DFT results

When CdSc2Si2 (No. 127) is calculated with LDA, the energy of formation is -0.73 eV/atom.
We ran vdW-DF-cx on AsKZn (No. 194) and found that its energy of formation is -0.49 eV/atom.
We ran r2SCAN+SOC on Al3PtTa2 (No. 156) and found that its energy of formation is -0.26 eV/atom.
When Ag2O4U (No. 139) is calculated with BLYP (remark: doubtful: it includes the strain energy of another functional's geometry), the energy of formation is -1.90 eV/atom.
When CsK2Au3Bi2 (R-3m) is calculated with SevenNet-l3i5 (machine-learned potential), the energy of formation is -0.40 eV/atom.
When BaLiNaO4Sn (No. 82) is calculated with MACE-MPA-0+D3(BJ) (machine-learned potential), the energy of formation is -2.18 eV/atom.
We ran PET-OMat-S+D3(BJ) (machine-learned potential) on MgSSe2Zn2 (No. 36) and found that its energy of formation is -0.92 eV/atom.
We ran r²SCAN on C2Hf3N2Ti (No. 123) and found that its energy of formation is -1.55 eV/atom.
We ran rev-vdW-DF2 on rock-salt NaF (Fm-3m) and found that its energy of formation is -2.80 eV/atom. When it is measured, the formation enthalpy is -573.65 kJ/mol, or -2.9727 eV/atom (298.15 K).
When Br6Ge2Sr (No. 12) is calculated with rVV10, the energy of formation is -1.37 eV/atom.
We ran LDA on AgGa2NaO4 (No. 166) (1 + 1 superlattice) and found that its energy of formation is -1.66 eV/atom.
When β-MoNi4 is calculated with LDA, the energy of formation is -0.13 eV/atom.
When ZnAl2Se4 (I-42m) is calculated with PET-MAD-S 1.6 (machine-learned potential), the energy of formation is -0.99 eV/atom.
When TaNbCN (Pmma) is calculated with r²SCAN, the energy of formation is -0.95 eV/atom.
We ran PET-MAD-S 1.6+D3(BJ) (machine-learned potential) on Ga5PAs3Sb (Imm2) and found that its energy of formation is -0.39 eV/atom.
When BN2Sb (No. 115) is calculated with GGA-PBEsol, the energy of formation is 0.28 eV/atom.
We ran MACE-MPA-0 (machine-learned potential) on Ga3Pd2 (No. 164) and found that its energy of formation is -0.54 eV/atom.
When HfSiW (No. 46) is calculated with r²SCAN, the energy of formation is -0.44 eV/atom.
When AlGa3PSb3 (No. 38) is calculated with rSCAN (remark: doubtful: it includes the strain energy of another functional's geometry), the energy of formation is -0.25 eV/atom.
When Ni3PtSc2 (No. 166) is calculated with LDA (remark: doubtful: it includes the strain energy of another functional's geometry), the energy of formation is -0.72 eV/atom.
We ran RPA@r2SCAN on FeHfTi2 (No. 71) and found that its energy of formation is -0.13 eV/atom.
When In2N6Sc3Y (No. 156) is calculated with optB86b-vdW (remark: doubtful: it includes the strain energy of another functional's geometry), the energy of formation is -1.34 eV/atom.
We ran r²SCAN on AlCa2Sr (No. 123) and found that its energy of formation is -0.08 eV/atom.
We ran r²SCAN on Al5CoRh4 (No. 83) and found that its energy of formation is -1.03 eV/atom.
We ran LAK on dinickel germanide (Ni2Ge) (No. 189) (remark: doubtful: it includes the strain energy of another functional's geometry) and found that its energy of formation is -0.18 eV/atom. When Ni2Ge (Pnma) is measured, the formation enthalpy is -26.3 kcal/mol (298 K).
When AlBCu2S4 (No. 82) is calculated with r²SCAN, the energy of formation is -0.72 eV/atom.
When Ca3O8P2 (No. 12) is calculated with r2SCAN+D3(BJ)-ATM, the energy of formation is -3.17 eV/atom. When Ca3O8P2 (phase not stated) is measured, the formation enthalpy is -986.2 kcal/mol (298 K).
When HTeTl (No. 2) is calculated with rVV10, the energy of formation is 0.02 eV/atom.
When AlB2N4Sc (No. 6) is calculated with RPA@r2SCAN, the energy of formation is -1.06 eV/atom.
When CdIrRhTi (No. 216) is calculated with r2SCAN+SOC, the energy of formation is -0.54 eV/atom.
When AgPtTi (No. 129) is calculated with vdW-DF2, the energy of formation is -0.51 eV/atom.
When HfMgSc (No. 129) is calculated with r²SCAN, the energy of formation is -0.02 eV/atom.